triclinic BiCuMo$_2$O$_8$ [P1] by r2SCAN (remark: signs depend on the cell's orientation) → Pockels coefficient (r11) 12.1 pm/V, Pockels coefficient (r23) 8.77 pm/V, Pockels coefficient (r21) 5.66 pm/V, Pockels coefficient (r13) 4.59 pm/V, Pockels coefficient (r61) -4.44 pm/V, Pockels coefficient (r22) 4.12 pm/V
orthorhombic Ba$_2$MoO$_5$ [Pna2$_1$] by r2SCAN (remark: signs depend on the cell's orientation) → Pockels coefficient (r33) 7.80 pm/V, Pockels coefficient (r13) 2.82 pm/V, Pockels coefficient (r23) 2.55 pm/V, Pockels coefficient (r42) 0.69 pm/V, Pockels coefficient (r51) 0.30 pm/V
monoclinic NaCaBe$_2$(BO$_3$)$_2$F [Cc] by r2SCAN (remark: signs depend on the cell's orientation) → Pockels coefficient (r53) -0.31 pm/V, Pockels coefficient (r21) 0.23 pm/V, Pockels coefficient (r31) -0.20 pm/V, Pockels coefficient (r33) 0.10 pm/V
orthorhombic Ge$_2$SeS [Pmc2$_1$] by r²SCAN and r²SCAN+rVV10 (remark: signs depend on the cell's orientation) → Pockels coefficient (r33) -7.62 pm/V, Pockels coefficient (r23) -1.17 pm/V, Pockels coefficient (r42) -0.88 pm/V, Pockels coefficient (r51) -0.62 pm/V, Pockels coefficient (r13) -0.15 pm/V
HgP2 [Pna21] by r2SCAN (remark: signs depend on the cell's orientation) → Pockels coefficient (r23) -1.44 pm/V, Pockels coefficient (r51) -1.12 pm/V, Pockels coefficient (r13) -1.08 pm/V, Pockels coefficient (r33) 0.98 pm/V, Pockels coefficient (r42) -0.46 pm/V
Sc2WO6 [P321] by r2SCAN (remark: signs depend on the cell's orientation) → Pockels coefficient (r11) 0.69 pm/V, Pockels coefficient (r41) -0.51 pm/V
Ba(AsF6)2 [P1] by r²SCAN and r²SCAN+rVV10 (remark: signs depend on the cell's orientation) → Pockels coefficient (r63) 0.17 pm/V, Pockels coefficient (r43) -0.10 pm/V, Pockels coefficient (r13) 0.08 pm/V, Pockels coefficient (r23) -0.07 pm/V, Pockels coefficient (r21) 0.05 pm/V, Pockels coefficient (r31) 0.05 pm/V
defect chalcopyrite HgAl$_2$S$_4$ by r2SCAN (remark: signs depend on the cell's orientation) → Pockels coefficient (r41) -4.47 pm/V, Pockels coefficient (r63) -4.46 pm/V, Pockels coefficient (r51) 1.20 pm/V, Pockels coefficient (r13) 0.76 pm/V
orthorhombic CsDySiS$_4$ [P2$_1$2$_1$2$_1$] by r²SCAN and r²SCAN+rVV10 (remark: signs depend on the cell's orientation) → Pockels coefficient (r52) 0.70 pm/V, Pockels coefficient (r63) 0.30 pm/V, Pockels coefficient (r41) 0.26 pm/V
hexagonal Zn$_2$Mo$_3$O$_8$ [P6$_3$mc] by r²SCAN and r²SCAN+U (remark: signs depend on the cell's orientation) → Pockels coefficient (r51) 3.53 pm/V, Pockels coefficient (r13) 2.09 pm/V, Pockels coefficient (r33) 1.35 pm/V
hexagonal SrZnOTe [P6$_3$mc] by r2SCAN (remark: signs depend on the cell's orientation) → Pockels coefficient (r33) 2.84 pm/V, Pockels coefficient (r51) 1.14 pm/V, Pockels coefficient (r13) 0.65 pm/V
orthorhombic Sr$_3$GeSe$_4$ [Pmm2] by r²SCAN and r²SCAN+rVV10 (remark: signs depend on the cell's orientation) → Pockels coefficient (r51) 80.3 pm/V, Pockels coefficient (r42) 15.1 pm/V, Pockels coefficient (r33) 7.58 pm/V, Pockels coefficient (r13) 6.51 pm/V, Pockels coefficient (r23) 0.57 pm/V